Task: estimate the WC result for CoNiIn2 (P4/mmm).
Answer: average DOS within approximately ±0.2 eV of the Fermi level 0.551 states/eV per atom, mean Fermi speed 4.671 10⁵ m/s, degree of spin polarisation around EF -3.39 % and largest local magnetic moment (spin contribution) 0.572 μB

Task: estimate the r²SCAN result for rubidium hexabromoantimonate(IV) (Fm3̄m).
Answer: computed bandgap energy 0.00 eV

Task: estimate the r²SCAN result for Mg₂ScNbO₆ (P4/mmm).
Answer: mass density 3.746 g/cm3, mean nearest-neighbour (NN) spacing 2.070 Å, lattice parameter a 3.950 Å, unit-cell parameter c 8.025 Å and average distance from the Mg site to its 12 nearest neighbors 2.814 Å

Task: estimate the PBE+D3(BJ) result for ordered Mg₀.₅Zn₀.₅O (P3m1) (under an applied pressure of 4 GPa).
Answer: average volume per atom 11.6 A^3/atom

Q: What does GGA-PBE give for NbMo (Cmmm) (under an applied pressure of 8 GPa)?
A: The longest Nb–X distance (X = first-shell neighbor) is 2.773 Å and the change in cell volume is -3.415 %.

Task: estimate the GGA-PBEsol result for CuSiSb2 (P4/mmm) (at 2 GPa).
Answer: average volume per atom 19.0 A^3/atom

Q: What does PBE+D3(BJ) give for VSSe (P3m1) (+2% biaxial strain in the (0001) plane)?
A: The (0001) out-of-plane strain is -1.228 %.

Q: What does vdW-DF-cx give for Mo₆TlTe₈ (R3̄)?
A: The average DOS within approximately ±0.4 eV of the Fermi level is 0.406 states/eV per atom.

Task: estimate the GGA-PBE result for VTaO₄ (Pnc2).
Answer: computed bandgap energy 0.00 eV

Q: What does GGA-PBE give for layered lithium niobite (remark: doubtful)?
A: The electron band mass is 1.79 m_e.

Task: estimate the HSE result for boron nitride (Fmm2) (ε_[100] = -1.2%, uniaxial) (remark: doubtful: it includes the strain energy of another functional's geometry).
Answer: total energy per atom referenced to zero strain -0.051 meV/atom

Q: What does GGA-PBE give for Pt₂Ga₃ (P3̄m1)?
A: The lattice parameter a is 4.308 Å, the unit-cell parameter c is 5.293 Å, the mass density is 11.70 g/cm3 and the mean nearest-neighbour (NN) spacing is 2.557 Å.
Measurements on it find a = 4.22, c = 5.17 Å (D5_13).

Q: What does GGA-PBE give for AuCuSn₂ (P3̄m1)?
A: The frequency of the lowest Γ-point optical mode (negative values denote imaginary frequencies) is 76.13 cm^-1.

Q: What does GFN1-xTB (tight binding) give for CSi₇ (P3m1)?
A: The frequency of the lowest Γ-point optical mode (negative values denote imaginary frequencies) is 60.90 cm^-1.

Q: What does PET-OMat-S+D3(BJ) (machine-learned potential) give for ordered HfS₀.₅Se₁.₅ (P3m1) (ε_[112̄0] = -1.2%, uniaxial)?
A: The average volume per atom is 23.4 A^3/atom.

Task: estimate the GGA-PBEsol result for CrWN2 (P-6m2) (remark: not the ground state).
Answer: net spin moment 0.09 μB/atom

Task: estimate the PET-MAD-S 1.6+D3(BJ) (machine-learned potential) result for ordered Ga₁.₅Al₀.₅O₃ (Cm) (ε_[010] = -1.6%, uniaxial).
Answer: average volume per atom 10.0 A^3/atom

Q: What does GGA-PBE give for LiPSe₂ (Cc) (ε_biax = +0.8% in the (100) plane)?
A: The lattice parameter a is 12.31 Å, the lattice constant b is 5.614 Å, the unit-cell parameter c is 5.579 Å, the mass density is 3.646 g/cm3, the mean nearest-neighbour (NN) spacing is 2.403 Å and the shortest P–neighbor distance in the first coordination shell is 2.238 Å.

Task: estimate the GGA-PBEsol result for Ba₁₀InAl₁₀Bi (Pmm2) (ε_biax = +2.4% in the (001) plane).
Answer: average DOS within approximately ±0.4 eV of the Fermi level 0.538 states/eV per atom, total energy per atom referenced to zero strain 7.856 meV/atom and average in-plane stress (tensile positive) 1.581 GPa

Q: What does r²SCAN give for ordered Hf₀.₂₅Ti₀.₇₅N (R3̄m) (ε_[0001] = +1%, uniaxial)?
A: The lattice parameter a is 3.050 Å, the unit-cell parameter c is 30.11 Å, the mass density is 7.766 g/cm3, the mean nearest-neighbour (NN) spacing is 2.153 Å, the shortest Ti–neighbor distance in the first coordination shell is 2.138 Å and the longest Ti–X distance (X = first-shell neighbor) is 2.163 Å.

Q: What does MS2 give for SnCdSe₂ (P4/mmm) (ε_[001] = -1.2%, uniaxial)?
A: The average volume per atom is 24.3 A^3/atom.

Task: estimate the PBE+D3(BJ) result for TaWS₂Se₂ (P3m1).
Answer: mass density 8.416 g/cm3, mean nearest-neighbour (NN) spacing 2.480 Å, lattice parameter a 3.290 Å, unit-cell parameter c 12.35 Å and average distance from the Ta site to its 6 nearest neighbors 2.516 Å

Q: What does PET-OMat-S (machine-learned potential) give for Hg₂Zn₃S₂Se₃ (R3m)?
A: The average volume per atom is 24.9 A^3/atom.

Task: estimate the PBE+D3(BJ) result for In2Ga2SSe3 (R3m) (+1.6% biaxial strain in the (0001) plane, other dimensions held).
Answer: computed bandgap energy 0.22 eV